DFT results

- BePN2 (space group Aea2, orthorhombic): r2SCAN magnetic moment 0.00 μB per atom
- Cu2Ru2O5 (space group Pna2_1, orthorhombic): r2SCAN magnetic moment 0.00 μB per atom